DFT results

r2SCAN run on O at a Σ = 13 (320)[001] symmetric tilt GB in face-centred cubic Cu, most favorable interstitial site, 1 solute per 0.69 nm² of boundary (remark: this method missed its lab check) finished: segregation energy from an interstitial site in bulk Cu (negative if bound) = -1.14 eV
r2SCAN run on nitrogen at the coincidence interface joining the (111) face of copper to the tantalum-terminated (0001) face of trigonal Ta₂N, most open Cu site substituted (one solute per 0.72 nm²), 13:9 commensurate cells, misorientation 13.9°, Ta₂N strains -1.2% and -1.2% (remark: not checked against measurements; an idealized interface, with no sites tried inside the Ta2N; the solute relaxes over 1 Å off that site) finished: segregation energy from an interstitial site in bulk Cu (negative if bound) = -2.23 eV
RPBE run on O at the Cu/TaN coincidence phase boundary, (111) plane of Cu against the N-terminated (0001) plane of WC-type TaN, areal solute density 1/0.66 nm⁻², commensurate 4:3 surface cells, θ = 30°, ε(TaN) = -0.6%, -0.6% (remark: not checked against measurements; an idealized interface, with no sites tried inside the TaN) finished: segregation energy from an interstitial site in bulk Cu (negative if bound) (most stable site) = -0.45 eV
PBEsol run on oxygen at the coincidence interface joining Cu(111) to bcc Ta(110), one solute atom per 0.78 nm², with Ta strained 3.1% and -2.7% to fit a 14:10 surface-cell match at 10.2° rotation (remark: not checked against measurements; an idealized interface, with no sites tried inside the Ta) finished: segregation energy from an interstitial site in bulk Cu (negative if bound) (most stable site) = -4.31 eV
r2SCAN run on C at the Cu/SiO₂ coincidence phase boundary, (111) plane of Cu against the O-terminated (0001) plane of α-quartz SiO₂, minimum-energy interstitial site, 1 solute atom/0.66 nm², supercell matching 4:1 surface cells, rotation θ = 0°, ε(SiO₂) = 2.8%, 2.8% (remark: not checked against measurements; an idealized interface, with no sites tried inside the SiO2; a lower, rearranged form isn't counted) finished: segregation energy from an interstitial site in bulk Cu (negative if bound) = -0.39 eV
r2SCAN run on H at the coincidence interface of Cu(111) with Ti(0001), one solute atom per 0.66 nm², matched at 4:3 surface cells, rotated by 30°, Ti strained by -0.6% and -0.6% (remark: not checked against measurements; an idealized interface, with no sites tried inside the Ti) finished: segregation energy from an interstitial site in bulk Cu (negative if bound) (most stable site) = -0.90 eV
r2SCAN run on interfacial C in the Cu(111)/Ti-TiN(111) coincidence interface (Ti-terminated TiN), areal solute density 1/0.66 nm⁻², commensurate 4:3 surface cells, θ = 30°, ε(TiN) = -2.4%, -2.4% (remark: not checked against measurements; an idealized interface, with no sites tried inside the TiN) finished: segregation energy from an interstitial site in bulk Cu (negative if bound) (most stable site) = -2.34 eV
rev-vdW-DF2 run on N at the Cu(111)/bilayer graphene coincidence interface, 0.66 nm² per solute atom, 12:13 coincidence of surface unit cells, 16.1° in-plane rotation, strain in graphene of -1.5% and -1.5% (remark: not checked against measurements; an idealized interface, with no sites tried inside the graphene) finished: segregation energy from an interstitial site in bulk Cu (negative if bound) (most stable site) = -0.48 eV